Within r2SCAN, niobium tin carbide MAX phase is found to have a directionally averaged linear thermal expansion coefficient α_L at 100 K of 4.7 ppm/K, a directionally averaged linear thermal expansion coefficient α_L at 200 K of 6.8 ppm/K, a directionally averaged linear thermal expansion coefficient α_L at 300 K of 7.6 ppm/K, a directionally averaged linear thermal expansion coefficient α_L at 400 K of 8.0 ppm/K, a directionally averaged linear thermal expansion coefficient α_L at 500 K of 8.2 ppm/K and a directionally averaged linear thermal expansion coefficient α_L at 700 K of 8.4 ppm/K. Experiment gives Nb2SnC (P63/mmc) a linear thermal expansion coefficient of 7.8 10⁻⁶/K (211 MAX phase, polycrystal, dilatometry). Within r2SCAN, CuAl₂AsSe₂ [No. 119] is found to have a directionally averaged linear thermal expansion coefficient α_L at 1000 K of 8.2 ppm/K and a directionally averaged linear thermal expansion coefficient α_L at 1300 K of 8.2 ppm/K.